Task: estimate the PBE+D3(BJ) result for rhombohedral MoAsI in R3m, rhombohedral (uniaxial [1-100] strain of -1%).
Answer: mean ε_trans 0.224 %

Task: estimate the PBE result for rhombohedral ZrMoC2 in R-3m, rhombohedral (uniaxial [0001] strain of -2.4%).
Answer: mean ε_trans 0.614 %

Q: What does PBE give for trigonal Ag8Cu7Al in P3m1, trigonal (uniaxial [11-20] strain of +1.5%)?
A: The mean ε_trans is -0.566 %.

Q: What does r2SCAN give for TiTaNbC3 in I4mm (-1% uniaxial strain along [110])?
A: The mean ε_trans is 0.166 %.

Q: What does LDA give for tetragonal ordered Al0.5In0.5Sb in P-4m2, tetragonal (uniaxial [001] strain of -0.75%)?
A: The mean ε_trans is 0.259 %.

Task: estimate the PBE result for tetragonal Ba2SrTi3O9 in P4/mmm, tetragonal (uniaxial [001] strain of -1%).
Answer: mean ε_trans 0.262 %

Q: What does r2SCAN give for IrO2 in P42/mnm (+2% uniaxial strain along [001])?
A: The mean ε_trans is -0.637 %.

Task: estimate the PBEsol result for tetragonal Ba2F2ClI in P4mm, tetragonal (uniaxial [110] strain of +0.5%).
Answer: mean ε_trans -0.172 %

Task: estimate the PBE result for hcp Re in P63/mmc (-1.6% uniaxial strain along [1-100]).
Answer: mean ε_trans 0.462 %

Task: estimate the PBE result for Ba2ZrTiO6 in P4/mmm (-1.2% uniaxial strain along [110]).
Answer: mean ε_trans 0.288 %

Q: What does PBE give for tetragonal ordered ZnS0.5Se0.5 in P-4m2, tetragonal (uniaxial [001] strain of -1.2%)?
A: The mean ε_trans is 0.443 %.

Task: estimate the PBEsol result for trigonal ordered Ga0.625Al0.375N in P3m1, trigonal (uniaxial [1-100] strain of +0.5%).
Answer: mean ε_trans -0.123 %

Q: What does PBE give for rhombohedral CoNiSi4 in R-3m, rhombohedral (uniaxial [11-20] strain of +1.5%)?
A: The mean ε_trans is -0.410 %.

Task: estimate the PBE result for hexagonal AlSn in P-6m2, hexagonal (uniaxial [0001] strain of -4.5%).
Answer: mean ε_trans 1.203 %

Q: What does PBEsol give for trigonal YbMn2SbBi in P3m1, trigonal (uniaxial [0001] strain of -0.8%)?
A: The mean ε_trans is 0.282 %.

Q: What does PBEsol give for NiCu2Al in R-3m (+2.25% uniaxial strain along [0001])?
A: The mean ε_trans is -0.565 %.